Computed values

Formula & Symmetry & Case & Theory & Remark & Result \\
\hline
tetragonal Pt5SiBi & #123 & neutral bismuth on the platinum site (11-fold site), supercell size: 28 atoms, reference: pure elements & HSE06 hybrid DFT & doubtful: it includes the strain energy of another functional's geometry & E_form 2.28 eV \\
orthorhombic La2Pt3AgGe4 & #21 & antimony substituting for germanium (site 3 of 3), 1/12 substitution & r2SCAN meta-GGA & - & near-Fermi-level density of states (DOS, window half-width ≈ 0.4 eV) 0.402 states/eV per atom \\